Calculated properties

Q: What does RPBE give for trigonal Ga2Rh3Li (P-3m1, no. 164) (compare: mixture)?
A: The RPBE equilibrium volume is 13.75 Å3/atom and the formation energy computed using the RPBE functional is -0.621 eV per atom.